First-principles data

Calculations on gaseous Si(vinyl)Cl (name: chloro(vinyl)silicon) with B2GP-PLYP-D3(BJ)//ωB97X-D3(BJ) (remark: not checked against measurements) yield an ionisation energy (vertical) of 8.88 eV, an adiabatic ionization potential of 8.42 eV, a VEA of 0.77 eV, an adiabatic electron affinity (AEA) of 1.06 eV and an anion VDE of 1.21 eV. With DFT (r2SCAN), we obtain for a substitutional H on an O site in amorphous gallium zinc oxide (Ga/Zn = 2/1) (q = 0, d(H–Ga) = 1.69 Å, d(H–Zn) = 1.83 Å, d_min(H···O) = 2.58 Å) (remark: a learned potential made the glass) a Q_B(H) of -0.43 e. Calculations on a Hf atom (bonded to 8 O at 2.03 to 2.78 Å; 3.4 Å into the amorphous HfO2 from the interface) in a stack of HfO2 on In-terminated InP(001) with PBEsol ΔSCF on HSE06 geometries (remark: atoms' shifts narrowly missed their lab check; one small model of the interface; the frozen core made Hf's shifts 21% too large in test molecules) yield a hafnium 4f binding energy minus its average over the interior of the amorphous HfO₂ layer of -0.05 eV, an initial-state Hf 4f core-level shift with respect to the average line position inside the a-HfO₂ of 0.00 eV and a final-state term of ΔE_B(Hf 4f) relative to the mean line inside the a-HfO₂ of -0.05 eV. Calculations on the reaction BH3* + F* → BH2* + HF* on W(110) with harmonic transition-state theory on r2SCAN+rVV10//rev-vdW-DF2 (remark: the same calculation in rev-vdW-DF2 missed its lab check on barriers) yield a base-10 logarithm of the per-site forward rate constant in s⁻¹ at 200 °C and unit coverages of -5.6, a base-10 logarithm of the per-site forward rate constant in s⁻¹ at 300 °C and unit coverages of -2.3, a base-10 logarithm of the per-site forward rate constant in s⁻¹ at 400 °C and unit coverages of -0.1 and a log₁₀(k_−1/s⁻¹), reverse step, per site with θ = 1 for each reacting adsorbate, T = 300 °C of 8.1. With transition-state theory with Eckart tunneling on CCSD(T)//ωB97X-D3(BJ), we obtain for the homogeneous gas-phase silylation step AlH(CH₃)₂ + Si₂H₆ → AlH(SiH₃)(CH₃) + SiH₃CH₃ (remark: not checked against measurements) a log10 k_HPL at 100 °C (k in cm³/molecule/s) of -35.1, a log10 k_HPL at 200 °C (k in cm³/molecule/s) of -30.9, a log10 k_HPL at 300 °C (k in cm³/molecule/s) of -28.1 and a log10 k_HPL at 400 °C (k in cm³/molecule/s) of -26.1. Calculations on the gas-phase electron–AlHI₂ collision process yielding the AlI₂⁺ fragment ion, a neutral H atom and 2 free electrons with r2SCAN-D4//ωB97X-D3(BJ) (remark: not checked against measurements) yield a thermodynamic threshold (T = 0 K) of 10.51 eV. Calculations on the reaction MoCp2* → Mo(cyclo[CCHCHCHCH])(Cp)* + H* on Mo/N-terminated β-Mo2N(001) with optB88-vdW//rev-vdW-DF2 (remark: this method puts whole depositions too far uphill) yield an energy change of the surface reaction, each species adsorbed on its own of -0.45 eV. With rev-vdW-DF2, we obtain for cyclo[C(C(C)(CH₂))CCHC(CH₃)(O)CHCH]* + O* → cyclo[C(C(C)(CH₂))CCC(CH₃)(O)CHCH]* + OH* on Ru(10-11) (remark: not checked against measurements) an energy change of the surface reaction, each species adsorbed on its own of 0.48 eV. Calculations on the dissociation of GaHBr⁻ into GaBr⁻ and H in the gas phase with ωB97M-V//ωB97X-D3(BJ) (remark: not checked against measurements) yield a D(0 K) of 2.75 eV. With r2SCAN-D4//ωB97X-D3(BJ), we obtain for gaseous AuMe(C2H4) (name: (ethylene)(methyl)gold) (remark: not checked against measurements) an ionisation energy (vertical) of 8.75 eV, an adiabatic ionization potential of 8.54 eV, an adiabatic electron affinity (AEA) of 0.23 eV and an anion VDE of 1.37 eV. Calculations on interstitial O near the interface of amorphous HfO2 on amorphous In3GaZn2O8 (1.8 Å into the amorphous In3GaZn2O8 from interface 1, bonded to 1 Hf + 1 O at charge +2, bonded to 1 Hf + 2 Zn at charge -2) with hybrid DFT (HSE06) (remark: one site in one model; its depth differs with its charge; this method missed its lab check) yield an A_iso(17O) of the atom with the highest spin population, q = -1 of -48.8 MHz. Calculations on CN adsorbed on the (110) facet of Mo₃Si with Si as the terminating layer with optB88-vdW//rev-vdW-DF2 (remark: the same calculation in rev-vdW-DF2 missed its lab check) yield a ΔE_form with CH₄, NH₃ and H₂ gases as the energy reference of 2.47 eV. Calculations on the homogeneous gas-phase silylation step Ga(CH₃)₃ + SiH₂Cl₂ → Ga(SiHCl₂)(CH₃)₂ + CH₄ with CCSD(T)//ωB97X-D3(BJ) (remark: not checked against measurements) yield a reaction enthalpy ΔH_r (298 K) of -25.5 kJ mol⁻¹. Calculations on one CO molecule in amorphous SiBCN with 8% H (modelled as Si28B24N54C8H10) (at one cell's bottleneck, in a ring of 3 Si, 4 B, 1 C and 6 N atoms, centred 1.56 Å from the nearest atom of the undisturbed glass, closest contact O to H 1.86 Å) with r2SCAN+rVV10 (remark: the glass is a bond-switching model; for the intact gas, which may also react with the glass) yield a jump length across the barrier of 4.8 Å, a largest net atomic displacement in the glass network on barrier crossing of 0.8 Å, a single-hop migration barrier from the shallower site (coarser settings) of 0.20 eV and a migration energy E_m for that individual jump from its deeper side, computed with coarser settings of 2.09 eV. Calculations on the C54 TiSi2(001) / about 5 Å of melt-quenched TaN / C54 TiSi2(001) junction (the lowest in energy of 3 small samples, listed from the bottom up, close-packed rows parallel, with a the shortest axis and c the longest) with DFT-PBEsol (remark: the same calculation in r2SCAN missed its lab check; a learned potential made the glass; the film is partly ordered; the film has reacted with the leads; the parted faces rebuild) yield a W_sep (relaxed) at the weakest rigid cut of 3.21 J m-2. Calculations on polar orthorhombic (Pca21) Hf₀.₅Zr₀.₅O₂ with Y on 3.12% of the cation sites and H on 1.56% of the anion sites (zero external stress, random alloy modelled by one Zr₁₆Hf₁₅YO₆₃H SQS) with DFT (LDA) yield an orientationally averaged static dielectric constant, clamped cell of 22.7, a static relative permittivity ε_r along the long axis a at constant strain of 19.9, a clamped static relative permittivity along b of 24.7 and an ε_c at fixed strain (static, polar axis) of 23.6.